First-principles data

When PbGe7SeTe7 in Cm (-4.5% uniaxial strain along [100], other dimensions held) is calculated with hybrid DFT (HSE06), the computed lowest direct bandgap is 0.603 eV.

We ran DFT-PBEsol on MoFe2Ni5 in I4/mmm (remark: doubtful) and found that its density of electronic states g(E) within roughly 0.2 eV on either side of the Fermi level is 1.005 states/eV per atom, its spin polarization around the Fermi energy is -53.22 %, its Voigt–Reuss–Hill shear modulus is 102.2 GPa, its polycrystalline Young's modulus (Hill) is 266.9 GPa, its single-crystal elastic constant C11 is 387.3 GPa and its single-crystal elastic constant C12 is 111.0 GPa.